Relaxed structures from a DFT study of Si on C's site at the Si core of the Frank partial of vacancy type in SiC (P63mc)

They can include metastable forms and reference structures, such as a clean host or a free molecule. Learned potentials proposed many of the starting structures, and made any amorphous part.

The defect in the perfect supercell (C383Si385, charge +1, net moment 1 μB), relaxed in r2SCAN:
768
Lattice="15.992 -20.1532 0 15.992 20.1532 0 0 0 12.3107" pbc="T T T"
C 10.66 -13.224 0.001
C 15.992 -13.216 0
Si 14.213 -12.586 0.001
C 8.884 -10.702 0
C 14.215 -10.695 0
C 19.546 -10.696 0
Si 10.66 -10.075 0
Si 15.992 -10.071 0
Si 21.324 -10.074 -0.001
C 10.662 -8.188 0
C 15.992 -8.185 0
C 21.323 -8.187 0
Si 12.439 -7.556 0
Si 17.769 -7.555 0
Si 23.099 -7.558 0.001
C 12.44 -5.662 -0.001
C 17.769 -5.662 0.001
C 23.099 -5.663 0.002
Si 15.993 -5.038 0
Si 21.321 -5.039 0.001
Si 26.651 -5.044 0.002
C 15.993 -3.15 0
C 21.321 -3.151 0.002
C 26.651 -3.152 0.003
Si 14.217 -2.52 -0.001
Si 19.544 -2.52 0.001
Si 24.872 -2.521 0.003
C 14.217 -0.626 -0.001
C 19.544 -0.626 0.001
C 24.87 -0.626 0.003
Si 15.993 -0.002 0
Si 21.319 -0.002 0.002
Si 26.641 0.001 0.004
C 15.993 1.886 0
C 21.321 1.886 0.002
C 26.649 1.889 0.003
Si 17.769 2.516 0.001
Si 23.095 2.519 0.003
Si 28.42 2.527 0.002
C 12.44 4.411 -0.001
C 17.769 4.41 0.001
C 23.099 4.412 0.002
C 28.428 4.419 0.001
Si 15.992 5.033 0
Si 21.321 5.035 0.001
Si 26.648 5.042 0.002
C 10.662 6.924 -0.001
C 15.992 6.92 0
C 21.323 6.923 0
Si 14.215 7.55 0
Si 19.546 7.55 0
Si 24.874 7.558 0.001
C 14.214 9.444 0
C 19.547 9.444 -0.001
C 8.884 9.452 0
Si 10.661 10.072 0
Si 15.992 10.062 0
C 10.66 11.961 0.001
Si 12.436 12.587 0.001
C 12.437 14.485 0.002
Si 15.086 -17.609 1.546
C 15.101 -15.724 1.539
Si 13.321 -15.104 1.541
Si 18.663 -15.101 1.538
C 13.325 -13.22 1.54
C 18.659 -13.218 1.538
Si 11.547 -12.591 1.54
Si 16.881 -12.586 1.539
C 11.549 -10.698 1.539
C 16.881 -10.695 1.539
C 22.212 -10.698 1.539
Si 7.996 -10.08 1.539
Si 13.326 -10.072 1.539
Si 18.658 -10.072 1.539
C 7.998 -8.192 1.538
C 13.327 -8.186 1.539
C 18.657 -8.185 1.539
C 23.988 -8.188 1.54
Si 9.775 -7.558 1.538
Si 15.104 -7.555 1.539
Si 20.434 -7.556 1.539
Si 25.764 -7.56 1.54
C 9.776 -5.664 1.538
C 15.104 -5.661 1.539
C 20.434 -5.662 1.54
C 25.764 -5.665 1.541
Si 8.002 -5.044 1.537
Si 13.329 -5.039 1.538
Si 18.657 -5.038 1.54
Si 23.986 -5.041 1.541
C 2.712 -3.23 1.534
C 8.003 -3.153 1.536
C 13.329 -3.151 1.538
C 18.657 -3.15 1.54
C 23.986 -3.151 1.541
C 29.319 -3.151 1.542
Si 6.23 -2.525 1.535
Si 11.554 -2.52 1.537
Si 16.881 -2.52 1.539
Si 22.208 -2.52 1.54
Si 27.537 -2.522 1.542
C 6.236 -0.625 1.531
C 11.554 -0.626 1.537
C 16.881 -0.626 1.539
C 22.208 -0.626 1.54
C 27.533 -0.625 1.542
Si 8.015 0.001 1.534
Si 13.331 -0.002 1.538
Si 18.656 -0.002 1.539
Si 23.981 -0.001 1.542
Si 2.933 0.114 1.498
C 8.004 1.89 1.536
C 13.329 1.886 1.538
C 18.657 1.886 1.54
C 23.985 1.887 1.541
C 29.314 1.892 1.542
C 2.709 1.96 1.531
Si 9.782 2.52 1.537
Si 15.106 2.516 1.539
Si 20.432 2.517 1.54
Si 25.759 2.521 1.542
Si 4.485 2.569 1.533
C 4.46 4.445 1.536
C 9.777 4.414 1.538
C 15.104 4.41 1.539
C 20.434 4.411 1.54
C 25.764 4.414 1.541
Si 8.003 5.042 1.537
Si 13.328 5.034 1.538
Si 18.657 5.033 1.54
Si 23.985 5.037 1.54
C 7.997 6.928 1.538
C 13.326 6.922 1.539
C 18.658 6.921 1.539
C 23.988 6.925 1.54
Si 16.881 7.549 1.539
Si 6.222 7.564 1.538
Si 11.55 7.553 1.538
Si 22.21 7.553 1.539
C 11.548 9.447 1.539
C 16.881 9.443 1.539
C 22.212 9.448 1.539
Si 7.997 10.077 1.539
Si 13.325 10.065 1.539
Si 18.659 10.063 1.539
C 13.323 11.954 1.54
C 18.661 11.951 1.539
Si 15.099 12.572 1.54
Si 20.445 12.571 1.538
C 15.099 14.465 1.54
C 20.457 14.458 1.537
Si 13.326 15.103 1.541
Si 18.686 15.051 1.537
Si 16.881 17.345 1.545
Si 0.893 -0.641 1.555
Si 29.3 0.006 1.551
C 15.965 -18.191 3.116
Si 17.771 -17.615 3.084
C 17.769 -15.727 3.076
Si 15.989 -15.101 3.082
C 10.66 -13.224 3.079
C 15.991 -13.217 3.079
C 21.326 -13.217 3.079
Si 14.213 -12.587 3.079
Si 19.548 -12.588 3.078
C 8.884 -10.702 3.078
C 14.215 -10.695 3.078
C 19.546 -10.696 3.078
Si 10.66 -10.075 3.078
Si 15.992 -10.071 3.078
Si 21.324 -10.074 3.078
C 10.662 -8.188 3.078
C 15.992 -8.185 3.078
C 21.323 -8.187 3.078
Si 7.111 -7.564 3.078
Si 12.439 -7.556 3.078
Si 17.769 -7.555 3.078
Si 23.099 -7.557 3.079
C 7.114 -5.668 3.077
C 12.44 -5.662 3.077
C 17.769 -5.661 3.078
C 23.099 -5.663 3.079
Si 5.339 -5.052 3.076
Si 10.665 -5.04 3.077
Si 15.993 -5.038 3.078
Si 21.322 -5.039 3.079
Si 26.651 -5.043 3.08
C 5.34 -3.158 3.074
C 10.665 -3.151 3.076
C 15.993 -3.15 3.078
C 21.322 -3.151 3.079
C 26.651 -3.152 3.081
Si 3.564 -2.54 3.071
Si 8.891 -2.522 3.076
Si 14.217 -2.52 3.077
Si 19.545 -2.52 3.078
Si 24.871 -2.521 3.08
C 3.596 -0.63 3.089
C 8.893 -0.626 3.075
C 14.217 -0.626 3.077
C 19.544 -0.626 3.078
C 24.869 -0.626 3.08
C 30.13 -0.628 3.126
Si 5.378 0.006 3.082
Si 10.671 -0.001 3.076
Si 15.994 -0.002 3.077
Si 21.319 -0.002 3.079
Si 26.639 0 3.084
C 5.342 1.895 3.074
C 10.666 1.887 3.076
C 15.993 1.886 3.078
C 21.321 1.886 3.079
C 26.649 1.888 3.082
Si 7.123 2.526 3.077
Si 12.443 2.518 3.077
Si 17.769 2.516 3.078
Si 23.096 2.519 3.08
Si 28.42 2.527 3.085
C 7.114 4.418 3.077
C 12.44 4.411 3.077
C 17.769 4.41 3.078
C 23.099 4.412 3.079
C 28.429 4.42 3.081
Si 10.665 5.037 3.077
Si 15.993 5.033 3.078
Si 21.321 5.035 3.079
Si 26.649 5.042 3.08
Si 5.341 5.053 3.08
C 10.662 6.924 3.077
C 15.992 6.92 3.078
C 21.323 6.923 3.079
Si 8.886 7.558 3.078
Si 14.215 7.55 3.078
Si 19.546 7.55 3.078
Si 24.874 7.558 3.079
C 14.214 9.444 3.078
C 19.547 9.444 3.079
C 8.884 9.452 3.078
Si 10.661 10.072 3.078
Si 15.992 10.062 3.079
Si 21.324 10.066 3.08
C 10.66 11.961 3.079
C 15.99 11.95 3.081
C 21.327 11.954 3.081
Si 12.436 12.587 3.079
Si 17.77 12.573 3.08
C 12.437 14.485 3.08
C 17.77 14.466 3.079
Si 15.976 15.051 3.102
C 15.966 16.922 3.117
Si 14.205 17.617 3.093
Si 31.832 0.108 3.289
Si 15.079 -17.582 4.646
C 15.092 -15.706 4.63
Si 13.316 -15.097 4.622
Si 18.659 -15.105 4.616
C 13.322 -13.215 4.618
C 18.658 -13.22 4.616
Si 11.545 -12.588 4.618
Si 16.881 -12.586 4.617
C 11.548 -10.696 4.617
C 16.881 -10.695 4.617
C 22.212 -10.698 4.617
Si 7.996 -10.079 4.617
Si 13.326 -10.072 4.617
Si 18.658 -10.072 4.617
C 7.998 -8.191 4.617
C 13.327 -8.186 4.617
C 18.657 -8.185 4.617
C 23.987 -8.189 4.617
Si 9.774 -7.558 4.617
Si 15.104 -7.554 4.617
Si 20.434 -7.556 4.617
Si 25.763 -7.561 4.618
C 9.776 -5.663 4.616
C 15.104 -5.661 4.617
C 20.434 -5.662 4.617
C 25.763 -5.665 4.619
Si 8.001 -5.043 4.616
Si 13.329 -5.038 4.616
Si 18.657 -5.038 4.617
Si 23.986 -5.041 4.618
C 2.662 -3.151 4.611
C 8.001 -3.153 4.614
C 13.329 -3.151 4.616
C 18.657 -3.15 4.617
C 23.986 -3.151 4.619
C 29.309 -3.16 4.627
Si 6.227 -2.525 4.615
Si 11.554 -2.52 4.615
Si 16.881 -2.52 4.616
Si 22.208 -2.52 4.618
Si 27.53 -2.524 4.625
C 6.237 -0.627 4.62
C 11.554 -0.626 4.615
C 16.881 -0.626 4.616
C 22.206 -0.626 4.618
C 27.506 -0.627 4.636
Si 2.663 0.005 4.614
Si 8.014 0.001 4.616
Si 13.331 -0.002 4.615
Si 18.657 -0.002 4.617
Si 23.979 -0.001 4.62
C 2.664 1.89 4.612
C 8.003 1.888 4.615
C 13.329 1.886 4.616
C 18.657 1.886 4.617
C 23.984 1.887 4.619
C 29.305 1.897 4.629
Si 4.448 2.525 4.614
Si 9.781 2.52 4.616
Si 15.106 2.516 4.616
Si 20.432 2.517 4.617
Si 25.757 2.521 4.62
C 4.443 4.418 4.613
C 9.776 4.413 4.616
C 15.104 4.41 4.617
C 20.434 4.411 4.617
C 25.763 4.415 4.619
Si 8.002 5.041 4.617
Si 13.329 5.034 4.616
Si 18.657 5.033 4.617
Si 23.984 5.038 4.618
C 7.997 6.928 4.617
C 13.327 6.922 4.617
C 18.658 6.921 4.617
C 23.987 6.925 4.618
Si 16.881 7.549 4.617
Si 6.222 7.563 4.618
Si 11.55 7.553 4.616
Si 22.21 7.554 4.618
C 11.547 9.447 4.617
C 16.881 9.443 4.617
C 22.212 9.447 4.618
Si 7.997 10.077 4.617
Si 13.324 10.065 4.617
Si 18.659 10.065 4.618
C 13.321 11.952 4.619
C 18.659 11.954 4.619
Si 15.097 12.569 4.625
Si 20.436 12.587 4.616
C 15.09 14.456 4.635
C 20.435 14.486 4.614
Si 13.32 15.1 4.624
Si 18.657 15.103 4.614
Si 16.871 17.615 4.622
C 0.88 -0.629 4.673
Si 29.262 0.004 4.652
C 3.556 -0.625 6.147
C 15.984 -18.256 6.162
Si 17.766 -17.626 6.154
C 17.766 -15.733 6.153
Si 15.991 -15.095 6.161
C 10.659 -13.223 6.157
C 15.993 -13.214 6.158
C 21.324 -13.225 6.154
Si 14.214 -12.586 6.157
Si 19.548 -12.59 6.155
C 8.884 -10.701 6.156
C 14.215 -10.695 6.156
C 19.546 -10.697 6.155
Si 10.66 -10.075 6.156
Si 15.992 -10.071 6.155
Si 21.323 -10.074 6.156
C 10.662 -8.187 6.155
C 15.992 -8.185 6.155
C 21.322 -8.187 6.156
Si 7.109 -7.56 6.155
Si 12.439 -7.556 6.155
Si 17.769 -7.554 6.156
Si 23.099 -7.558 6.156
C 7.108 -5.664 6.154
C 12.44 -5.662 6.155
C 17.77 -5.661 6.156
C 23.098 -5.663 6.157
Si 5.332 -5.044 6.153
Si 10.664 -5.04 6.155
Si 15.993 -5.038 6.155
Si 21.321 -5.039 6.156
Si 26.647 -5.045 6.159
C 5.331 -3.152 6.151
C 10.665 -3.151 6.154
C 15.993 -3.15 6.155
C 21.321 -3.151 6.157
C 26.646 -3.154 6.162
Si 3.555 -2.522 6.151
Si 8.89 -2.521 6.154
Si 14.218 -2.52 6.154
Si 19.544 -2.52 6.156
Si 24.868 -2.521 6.16
C 8.893 -0.626 6.153
C 14.218 -0.626 6.154
C 19.544 -0.626 6.156
C 24.861 -0.626 6.163
C 30.193 -0.625 6.167
Si 5.337 0 6.151
Si 10.67 -0.001 6.154
Si 15.994 -0.002 6.155
Si 21.318 -0.002 6.157
Si 26.628 0.001 6.167
Si 31.968 0.005 6.188
C 5.333 1.888 6.151
C 10.666 1.887 6.154
C 15.993 1.886 6.155
C 21.32 1.886 6.157
C 26.643 1.89 6.162
Si 7.113 2.521 6.153
Si 12.443 2.517 6.155
Si 17.769 2.516 6.156
Si 23.094 2.519 6.157
Si 28.413 2.53 6.163
C 7.109 4.414 6.153
C 12.44 4.411 6.155
C 17.769 4.41 6.156
C 23.098 4.413 6.157
C 28.423 4.422 6.16
Si 5.334 5.042 6.154
Si 10.665 5.036 6.155
Si 15.993 5.033 6.155
Si 21.32 5.035 6.156
Si 26.646 5.044 6.158
C 10.662 6.924 6.155
C 15.992 6.92 6.155
C 21.322 6.923 6.156
Si 8.886 7.557 6.155
Si 14.216 7.551 6.155
Si 19.546 7.551 6.156
Si 24.873 7.559 6.156
C 14.215 9.445 6.156
C 19.547 9.446 6.156
C 8.884 9.451 6.156
Si 10.66 10.072 6.156
Si 15.993 10.063 6.157
Si 21.323 10.071 6.156
C 10.659 11.961 6.157
C 15.993 11.951 6.159
C 21.324 11.961 6.155
Si 12.434 12.586 6.158
Si 17.769 12.585 6.155
C 12.431 14.482 6.16
C 17.767 14.484 6.154
Si 15.987 15.098 6.159
C 15.984 16.992 6.16
Si 14.207 17.626 6.162
Si 15.094 -17.618 7.693
C 15.099 -15.728 7.695
Si 13.321 -15.104 7.696
Si 18.659 -15.108 7.691
C 13.325 -13.22 7.695
C 18.658 -13.222 7.693
Si 11.547 -12.59 7.695
Si 16.883 -12.583 7.694
C 11.55 -10.698 7.695
C 16.882 -10.693 7.695
C 22.211 -10.7 7.694
Si 7.996 -10.078 7.694
Si 13.326 -10.072 7.694
Si 18.659 -10.071 7.694
C 7.997 -8.189 7.693
C 13.327 -8.186 7.694
C 18.658 -8.185 7.694
C 23.986 -8.189 7.695
Si 9.774 -7.557 7.694
Si 15.104 -7.554 7.694
Si 20.434 -7.555 7.695
Si 25.762 -7.562 7.695
C 9.774 -5.663 7.693
C 15.105 -5.661 7.694
C 20.434 -5.662 7.695
C 25.76 -5.666 7.697
Si 7.998 -5.041 7.692
Si 13.329 -5.038 7.694
Si 18.657 -5.038 7.695
Si 23.984 -5.041 7.696
C 2.664 -3.152 7.691
C 7.998 -3.151 7.691
C 13.33 -3.151 7.693
C 18.657 -3.15 7.695
C 23.983 -3.152 7.697
C 29.312 -3.156 7.699
Si 6.223 -2.522 7.69
Si 11.555 -2.52 7.692
Si 16.881 -2.52 7.694
Si 22.206 -2.52 7.697
Si 27.533 -2.523 7.698
C 0.891 -0.629 7.695
C 6.225 -0.626 7.686
C 11.557 -0.626 7.691
C 16.881 -0.626 7.694
C 22.203 -0.626 7.697
C 27.53 -0.625 7.7
Si 2.67 0.001 7.686
Si 8.005 -0.001 7.689
Si 13.333 -0.002 7.692
Si 18.656 -0.002 7.695
Si 23.974 -0.001 7.698
Si 29.3 0.003 7.697
C 2.665 1.89 7.69
C 8 1.887 7.691
C 13.33 1.886 7.693
C 18.657 1.886 7.695
C 23.981 1.888 7.698
C 29.311 1.893 7.699
Si 4.446 2.522 7.69
Si 9.779 2.519 7.692
Si 15.106 2.516 7.694
Si 20.432 2.517 7.696
Si 25.753 2.523 7.697
C 4.442 4.416 7.692
C 9.775 4.413 7.693
C 15.105 4.41 7.694
C 20.434 4.411 7.695
C 25.76 4.416 7.697
Si 8 5.039 7.692
Si 13.329 5.034 7.694
Si 18.657 5.033 7.695
Si 23.983 5.039 7.696
C 7.997 6.926 7.693
C 13.327 6.922 7.694
C 18.658 6.921 7.695
C 23.986 6.926 7.695
Si 16.881 7.549 7.694
Si 6.221 7.56 7.693
Si 11.551 7.554 7.694
Si 22.209 7.555 7.695
C 11.549 9.448 7.694
C 16.882 9.442 7.695
C 22.212 9.45 7.694
Si 7.996 10.076 7.694
Si 13.326 10.068 7.695
Si 18.658 10.068 7.694
C 13.325 11.957 7.695
C 18.658 11.959 7.694
Si 15.102 12.582 7.695
Si 20.435 12.59 7.693
C 15.099 14.479 7.696
C 20.434 14.488 7.692
Si 13.321 15.104 7.697
Si 18.657 15.107 7.692
Si 16.878 17.623 7.694
C 15.987 -18.256 9.23
Si 17.77 -17.624 9.226
C 17.768 -15.733 9.231
Si 15.992 -15.095 9.227
C 10.659 -13.223 9.234
C 15.993 -13.214 9.231
C 21.324 -13.224 9.231
Si 14.214 -12.586 9.233
Si 19.548 -12.589 9.231
C 8.884 -10.701 9.233
C 14.215 -10.695 9.233
C 19.547 -10.697 9.232
Si 10.661 -10.075 9.233
Si 15.992 -10.071 9.233
Si 21.323 -10.074 9.232
C 10.662 -8.187 9.232
C 15.992 -8.185 9.233
C 21.322 -8.187 9.233
Si 7.109 -7.56 9.232
Si 12.439 -7.556 9.233
Si 17.769 -7.554 9.233
Si 23.099 -7.558 9.234
C 7.109 -5.665 9.231
C 12.44 -5.662 9.232
C 17.769 -5.661 9.233
C 23.098 -5.664 9.235
Si 5.333 -5.044 9.231
Si 10.665 -5.04 9.231
Si 15.993 -5.038 9.233
Si 21.321 -5.039 9.235
Si 26.648 -5.045 9.235
C 5.333 -3.152 9.23
C 10.666 -3.152 9.23
C 15.993 -3.15 9.233
C 21.321 -3.151 9.235
C 26.647 -3.154 9.236
Si 3.558 -2.522 9.228
Si 8.892 -2.521 9.229
Si 14.218 -2.52 9.232
Si 19.544 -2.52 9.234
Si 24.869 -2.522 9.236
C 3.562 -0.625 9.222
C 8.898 -0.626 9.223
C 14.218 -0.626 9.232
C 19.543 -0.626 9.235
C 24.866 -0.626 9.235
C 30.2 -0.625 9.233
Si 5.344 0 9.223
Si 10.672 -0.001 9.228
Si 15.994 -0.002 9.233
Si 21.317 -0.002 9.236
Si 26.635 0.002 9.231
Si 31.973 0.008 9.194
C 5.335 1.889 9.228
C 10.667 1.887 9.23
C 15.993 1.886 9.233
C 21.32 1.886 9.235
C 26.645 1.89 9.235
Si 7.115 2.521 9.229
Si 12.443 2.518 9.231
Si 17.769 2.516 9.234
Si 23.094 2.519 9.236
Si 28.415 2.53 9.231
C 7.11 4.415 9.231
C 12.44 4.411 9.232
C 17.769 4.41 9.233
C 23.098 4.413 9.235
C 28.424 4.421 9.234
Si 5.335 5.043 9.23
Si 10.665 5.037 9.231
Si 15.993 5.033 9.233
Si 21.32 5.035 9.234
Si 26.646 5.043 9.235
C 10.662 6.924 9.232
C 15.992 6.92 9.233
C 21.322 6.923 9.233
Si 8.886 7.558 9.231
Si 14.216 7.551 9.233
Si 19.546 7.551 9.233
Si 24.874 7.559 9.233
C 14.215 9.445 9.233
C 19.547 9.446 9.232
C 8.884 9.451 9.232
Si 10.661 10.072 9.233
Si 15.993 10.063 9.232
Si 21.323 10.071 9.232
C 10.659 11.961 9.234
C 15.993 11.951 9.23
C 21.324 11.961 9.232
Si 12.435 12.586 9.233
Si 17.769 12.585 9.232
C 12.432 14.483 9.233
C 17.768 14.484 9.232
Si 15.988 15.098 9.23
C 15.987 16.993 9.231
Si 14.209 17.625 9.233
Si 15.081 -17.581 10.741
C 0.893 -0.63 10.72
C 6.252 -0.627 10.748
Si 29.279 0.008 10.746
C 15.095 -15.707 10.761
Si 13.315 -15.097 10.771
Si 18.661 -15.103 10.767
C 13.323 -13.216 10.772
C 18.659 -13.219 10.77
Si 11.545 -12.589 10.773
Si 16.882 -12.585 10.771
C 11.549 -10.697 10.772
C 16.881 -10.695 10.772
C 22.212 -10.697 10.771
Si 7.996 -10.079 10.771
Si 13.326 -10.072 10.772
Si 18.658 -10.072 10.771
C 7.998 -8.191 10.77
C 13.327 -8.186 10.772
C 18.657 -8.185 10.772
C 23.987 -8.189 10.773
Si 9.775 -7.558 10.771
Si 15.104 -7.554 10.772
Si 20.434 -7.556 10.772
Si 25.763 -7.561 10.773
C 9.777 -5.664 10.77
C 15.105 -5.661 10.772
C 20.434 -5.662 10.773
C 25.763 -5.665 10.774
Si 8.002 -5.043 10.769
Si 13.329 -5.039 10.771
Si 18.657 -5.038 10.773
Si 23.985 -5.041 10.774
C 2.666 -3.15 10.772
C 8.004 -3.154 10.768
C 13.329 -3.151 10.771
C 18.657 -3.15 10.773
C 23.985 -3.152 10.775
C 29.313 -3.158 10.771
Si 6.232 -2.525 10.765
Si 11.554 -2.52 10.77
Si 16.881 -2.52 10.772
Si 22.207 -2.52 10.774
Si 27.533 -2.526 10.773
C 11.555 -0.626 10.769
C 16.881 -0.626 10.772
C 22.207 -0.626 10.774
C 27.522 -0.627 10.77
Si 2.684 0.006 10.753
Si 8.021 0 10.759
Si 13.332 -0.002 10.77
Si 18.656 -0.002 10.773
Si 23.98 -0.001 10.775
C 2.669 1.892 10.767
C 8.006 1.889 10.766
C 13.329 1.886 10.771
C 18.657 1.886 10.773
C 23.984 1.887 10.775
C 29.311 1.896 10.77
Si 4.454 2.527 10.765
Si 9.783 2.52 10.768
Si 15.106 2.516 10.771
Si 20.432 2.517 10.774
Si 25.757 2.522 10.775
C 4.445 4.42 10.77
C 9.777 4.414 10.77
C 15.104 4.41 10.772
C 20.434 4.411 10.773
C 25.762 4.415 10.774
Si 8.002 5.041 10.768
Si 13.329 5.034 10.771
Si 18.657 5.033 10.772
Si 23.984 5.038 10.774
C 7.998 6.928 10.77
C 13.327 6.922 10.771
C 18.658 6.921 10.772
C 23.987 6.925 10.773
Si 16.881 7.549 10.772
Si 6.223 7.564 10.768
Si 11.55 7.553 10.771
Si 22.21 7.554 10.772
C 11.548 9.447 10.772
C 16.881 9.443 10.771
C 22.212 9.447 10.77
Si 7.997 10.077 10.771
Si 13.324 10.065 10.772
Si 18.659 10.065 10.77
C 13.322 11.952 10.772
C 18.66 11.953 10.769
Si 15.098 12.57 10.765
Si 20.436 12.587 10.771
C 15.092 14.457 10.756
C 20.436 14.485 10.771
Si 13.321 15.099 10.77
Si 18.658 15.102 10.771
Si 16.876 17.613 10.768
Si 31.859 0.124 12.071
C 15.976 -18.195 12.282
Si 17.782 -17.606 12.296
C 17.77 -15.723 12.307
Si 15.99 -15.098 12.309
C 21.326 -13.217 12.307
Si 19.549 -12.587 12.309
Si 7.111 -7.564 12.309
C 7.115 -5.668 12.308
Si 5.341 -5.052 12.308
Si 10.665 -5.04 12.309
C 5.343 -3.159 12.306
C 10.666 -3.151 12.309
Si 3.571 -2.537 12.308
Si 8.892 -2.522 12.307
C 3.631 -0.629 12.263
C 8.894 -0.625 12.305
C 30.17 -0.63 12.295
Si 5.393 0.004 12.279
Si 10.671 -0.001 12.308
C 5.347 1.896 12.304
C 10.666 1.887 12.308
Si 7.126 2.527 12.304
Si 12.443 2.518 12.309
C 7.115 4.419 12.307
Si 10.665 5.037 12.309
Si 5.342 5.054 12.304
Si 8.886 7.558 12.309
Si 21.325 10.066 12.309
C 15.991 11.95 12.309
C 21.327 11.954 12.306
Si 17.771 12.572 12.307
C 17.771 14.465 12.307
Si 15.979 15.05 12.29
C 15.97 16.924 12.274
Si 14.212 17.612 12.308
